compound & space group & case & theory & remark & surface energy [J/m2] \\
\hline
As$_2$Ga$_3$Sb & Imm2 & (0 1 0) slab, 18.5 Å film & PBE & doubtful: it includes the strain energy of another functional's geometry & 0.6 \\
anti-CdCl2-type Cs2O & R-3m & (11-20) surface, 8.2 Å film & optB88-vdW & doubtful: it includes the strain energy of another functional's geometry & 0.4 \\
BeSe$_2$Zn & I-42d & (1 1 0) slab, 3.9 Å film & PBE & - & 0.3 \\
Si$_4$VW & Cmmm & (0 1 0) slab, 15.6 Å film & optB88-vdW & doubtful: it includes the strain energy of another functional's geometry & 2.3 \\